First-principles data

orthorhombic Sc₂InAl₂N₅ (Imm2, orthorhombic) by HSE12 → computed band gap 2.98 eV
tetragonal ScZrRh₆ (P4/mmm, tetragonal) by DFT (LDA) → computed band gap 0.00 eV
(101) tetragonal VSn₂ surface (I4/mcm, tetragonal), 8.3 Å thin film by hybrid DFT (HSE06) → computed band gap 0.00 eV
(101̄0) hexagonal LaIrSn surface (P6̄2m, hexagonal), 12.9 Å thin film by r²SCAN+SOC → computed band gap 0.00 eV
rhombohedral MgBiO₃ (R3̄, rhombohedral) by hybrid DFT (HSE06) → computed band gap 2.00 eV
MgTaGe, (001) film, about 14 Å thick (on the ordered crystal's own axes), with Cd for the outermost Mg by DFT-PBEsol → computed band gap 0.00 eV
monoclinic SnSi₃Se₈ (C2, monoclinic) by DFT (LDA) → computed band gap 1.64 eV
Ga3SiCP3 (Pm) by hybrid DFT (HSE06) → computed band gap 0.95 eV
(100) tetragonal Sr₂TaO₄ surface (I4/mmm, tetragonal), 10.0 Å thin film by hybrid DFT (HSE06) → computed band gap 0.00 eV
tetragonal Hf₂VC₃ (I4/mmm, tetragonal) by r²SCAN+SOC → computed band gap 0.00 eV
(001) monoclinic VPt₃ surface (P2₁/m, monoclinic), 8.9 Å thin film by hybrid DFT (HSE06) → computed band gap 0.00 eV
(112̄0) trigonal Ni₂Ga₂Al surface (P3̄m1, trigonal), 4.0 Å thin film by HISS+SOC → computed band gap 0.00 eV
monoclinic Pb₄Sn₂Te₅Se (C2/m, monoclinic) by WC → computed band gap 0.35 eV
Ti3FeN (Cmcm), (110) surface, 5.7 Å film by hybrid DFT (HSE06) → computed band gap 0.00 eV
tetragonal Y₈CuAu₅Zn₂ (I4/mmm, tetragonal) by HISS → computed band gap 0.00 eV
(112̄0) rhombohedral MgHfSn₂ surface (R3̄m, rhombohedral), 8.3 Å thin film by HSE12 → computed band gap 0.00 eV